According to PBE0, NaCrP₂S₇ (C2) (+2.4% biaxial strain in the (001) plane, other dimensions held) has a calculated E_gap of 3.49 eV.